Calculated properties

At the PBE level, hcp iron (space group P63/mmc) (remark: doubtful) shows a lattice constant a of 2.458 Å, a cell length c of 3.885 Å, a crystal density of 9.121 g/cm^3, a ⟨dNN⟩ of 2.406 Å, a d_min(Fe–first shell) of 2.406 Å and a longest Fe–X distance (X = first-shell neighbor) of 2.458 Å. Experiment gives Fe (cubic) a density of 7.87 g/cm³. At the PET-MAD-S 1.6 (machine-learned potential) level, Ti2W3CN4 (space group P3m1) shows a formation energy from the elements of -0.92 eV/atom. At the PBEsol level, Cu2Mn2AsP (space group P4mm) (remark: not the ground state) shows an atomic volume of 12.3 Å^3/atom. At the HSE06 level, K5CuSe3 (space group P-62m) (lattice parameters set to K5NaSe3 values) shows a calculated direct band gap of 1.630 eV.